Computed values

We ran a fit to the RPA's screening (on r²SCAN's bands) on orthorhombic Ca₂GeO₄ (Pnma) and found that its screening wave vector is 1.38 Å⁻¹.
We ran a fit to the RPA's screening (on r²SCAN's bands) on In2Se2S (P61) and found that its screening wave vector is 1.18 Å⁻¹.
We ran a fit to the RPA's screening (on r²SCAN's bands) on triclinic Mg₄Zr₁₃O₃₀ (P1̄) and found that its screening wave vector is 1.42 Å⁻¹.
We ran a fit to the RPA's screening (on r²SCAN's bands) on HgIn2Se4 (P-42m) and found that its screening wave vector is 1.18 Å⁻¹.